Computed values

formula & space group & method & Y2Pt2Ga3–Y2Pt2Sn3 mixing energy (C2/m endmembers as reference) [meV per atom] \\
\hline
Y2Pt2GaSn2 & P1 & PET-MAD-S 1.6 (machine-learned potential) & -5.176 \\